Calculated properties

1. baddeleyite-type HfO2, zirconium substitutional on hafnium complexed with an yttrium substitutional on hafnium (Zr_Hf–Y_Hf), charge 0, spin 1/2, about C1 symmetry, nucleus: Hf with 7 O at 2.05 to 2.18 Å, 2.16 Å from the atom with the most spin: DD-PBE0 on HSE06 geometries integrated spin magnetization in the atom's Voronoi volume -0.014 electrons
2. the reaction Al(N(CH3)2)(acac)* → Al(acac)* + N(CH3)2* on Al-terminated Ni2Al3(10-11), acac: acetylacetonate: harmonic transition-state theory on RPBE//rev-vdW-DF2 log10(k1/s⁻¹), forward step, T = 200 °C 5.5, log10(k1/s⁻¹), forward step, T = 300 °C 6.9, log10(k1/s⁻¹), forward step, T = 400 °C 7.9, 300 °C reverse rate constant per site at unit coverages, log10(k/s⁻¹) 6.2
3. W (space group Pm-3n, No. 223), interstitial silicon (Si_i) diffusion: RPBE on r2SCAN geometries (remark: the same calculation in r2SCAN missed its lab check) energy of the highest transition state relative to the substitutional impurity 4.99 eV
4. amorphous In-Ga-O with In:Ga = 2:1, O atom (bonded to 3 In and 1 Ga; 3.52 Å from the defect) at interstitial H (charge -1; as a hydroxyl; nearest metals Ga at 2.5 Å, In at 2.7 Å, In at 2.8 Å, In at 3.0 Å and In at 3.1 Å): HSE06 on r2SCAN geometries (remark: such values missed their lab check; a learned potential made the glass; it may ionize in a larger cell; metals trap two of the electrons, and in HSE06 such forms are almost never as stable as charge +1; includes a lasting rearrangement of the glass) oxygen-17 quadrupolar coupling C_Q -3.50 MHz